Computed values

crystal  theory  remark  energy of formation from CH$_4$(g) and H$_2$(g) [eV]
CCHCHCHC adsorbed on Ru(0001)  optB88-vdW//rev-vdW-DF2  the same calculation in rev-vdW-DF2 missed its lab check  3.95